Calculated properties

* Zn<sub>2</sub>Rh<sub>4</sub>TiMg in P4/mmm, no. 123, P4/mmm atomic arrangement with 67% mixed pairs: PET-OMat-S (machine-learned potential) energy measured from that of the P4/mmm ordering with an unlike-pair fraction of 100% 0.973 meV atom⁻¹
* Zn<sub>2</sub>Rh<sub>4</sub>TiGe in I4mm, no. 107: HISS (remark: doubtful: it includes the strain energy of another functional's geometry) energy measured from that of the P4/mmm ordering with an unlike-pair fraction of 100% -17.54 meV atom⁻¹
* In<sub>2</sub>Cu<sub>4</sub>TiSc in P4/mmm, no. 123, P4/mmm atomic arrangement with 67% mixed pairs: optPBE-vdW (remark: doubtful: it includes the strain energy of another functional's geometry) energy measured from that of the P4/mmm ordering with an unlike-pair fraction of 100% 144.7 meV atom⁻¹
* Ga<sub>2</sub>ZnPd<sub>4</sub>Sc in Immm, no. 71: r²SCAN-L (remark: doubtful: it includes the strain energy of another functional's geometry) energy measured from that of the P4/mmm ordering with an unlike-pair fraction of 100% 15.96 meV atom⁻¹
* Rh4CuZnGa2 in P4/mmm, P4/mmm order with 67% unlike pairs: SOGGA (remark: doubtful: it includes the strain energy of another functional's geometry) energy measured from that of the P4/mmm ordering with an unlike-pair fraction of 100% 19.74 meV atom⁻¹
* AuCuSr<sub>4</sub>As<sub>2</sub> in P4/mmm, no. 123, P4/mmm atomic arrangement with 33% mixed pairs: DFT-PBEsol energy measured from that of the P4/mmm ordering with an unlike-pair fraction of 100% 104.9 meV atom⁻¹